DFT results

According to MACE-MPA-0 (machine-learned potential), CrHgTe4 in P2/m, monoclinic has an atomic volume of 30.0 Å³/atom.